Computed values

Q: What does PBEsol give for TlGaTeSe [Amm2, #38]?
A: The orientationally averaged effective hole mass (harmonic average) is 0.459 mₑ and the relative energy vs. Ima2 ordering is -2.339 meV/atom.

Task: estimate the rev-vdW-DF2+U result for Cu2InScO4 [P-3m1].
Answer: orientationally averaged effective hole mass (harmonic average) 2.961 mₑ

Task: estimate the PBE result for Sn3GeO8 [P2] (+2% uniaxial strain along [010]) (remark: doubtful).
Answer: orientationally averaged effective hole mass (harmonic average) 0.526 mₑ

Q: What does PBEsol give for InAl3O6 [Cm] (on the lattice of InGa3O6)?
A: The orientationally averaged effective hole mass (harmonic average) is 4.746 mₑ.

Q: What does WC give for Pb5CdTe6 [C2/m] (remark: doubtful: the gap is so narrow that the bands may be inverted)?
A: The orientationally averaged effective hole mass (harmonic average) is 0.191 mₑ.

Q: What does AM05 give for CuAlTi2O6 [R3, #146] (remark: doubtful)?
A: The orientationally averaged effective hole mass (harmonic average) is 4.137 mₑ.

Task: estimate the PBE result for Cu2InAlO4 [P-3m1, #164] (-0.8% (0001) biaxial strain) (remark: doubtful).
Answer: orientationally averaged effective hole mass (harmonic average) 3.336 mₑ

Q: What does RPBE give for Li4SrSe2I2 [P4/mmm, #123] (+2% [110] uniaxial strain)?
A: The orientationally averaged effective hole mass (harmonic average) is 0.787 mₑ, the energy relative to the unstrained structure is 1.285 meV/atom and the stress along the uniaxial loading direction (positive for tension) is 0.686 GPa.